Calculated properties

## Ca2Au7 [Cmcm]
DFT (r2SCAN) results
cell volume per atom: 20.1 Å³/atom

## BaFe4Sb2O12 [I4/m]
r²SCAN+U results
cell volume per atom: 12.5 Å³/atom

## TiTaSbO6 [P-31c]
DFT (r2SCAN) results
cell volume per atom: 12.5 Å³/atom

## CoGaBrCl4 [P-1]
r²SCAN+U+rVV10 results
cell volume per atom: 26.4 Å³/atom